DFT results

RuO₄(g) + 8 HCOOH(g) → Ru(s) + 8 CO₂(g) + 4 H₂(g) + 4 H₂O(g); CCSD(T) with measured sublimation enthalpies; ΔH_rxn(298 K): -9.05 eV